According to rev-vdW-DF2, Ni(CH₂CHCH₂)₂_ad on the NiAl(110) facet terminated by both Al and Ni and already bearing CH₃ at a surface density of 6.4 nm⁻² (0.94 nm² of surface per periodic cell) has a longest Ni-C bond length in the adsorbate of 2.02 angstrom and a length of the longest C-C bond within the adsorbed species of 1.42 angstrom.